Formula, Space group, Case, Functional, Remark, Result
In4AsP3, "Pm-3m, no. 221", uniaxially strained by +1% along [110], r²SCAN, -, theoretical density 6.083 g/cc; average nearest-neighbor distance 2.769 Å; shortest In–X distance (X in the first shell) 2.769 Å; d_max from In to its first coordination shell 2.780 Å; mean transverse normal strain -0.304 %
RuZn2Ge, P63/mmc, -, HSE06, without LO-TO splitting, highest-frequency Γ mode without LO–TO splitting 309 cm^-1
LaPdAu2, "R3m, no. 160", -, HSE06, -, volume per atom 22 Å³ per atom
Ag4Au2TaNbSe8, "P-4m2, no. 115", -, PBEsol, -, ε∞ (isotropic average) 6.693; directionally averaged long-wavelength refractive index 2.587